DFT results

We ran HSE06 on C on Si's site in beta-Si3N4 (P63/m) (charge +1, spin 1/2, about Cs symmetry, nucleus: N with 3 Si at 1.73 Å, 2.8 Å from the atom with the most spin, mean of 2 alike) and found that its principal ¹⁴N hyperfine value (smallest in size) is 0.12 MHz, its principal ¹⁴N hyperfine value (middle in size) is 0.14 MHz, its principal ¹⁴N hyperfine value (largest in size) is 3.48 MHz and its core-polarization part of the isotropic ¹⁴N hyperfine coupling is -0.90 MHz.